Simulation summary

Q: What does DFT-PBE give for monoclinic YLiTe2 (P21/m)?
A: The enthalpy of formation is -1.30 eV atom⁻¹.

Q: What does DFT-r2SCAN give for NaTl2ScF6 (Fm-3m)?
A: The mean atomic volume is 15.7 Å^3/atom.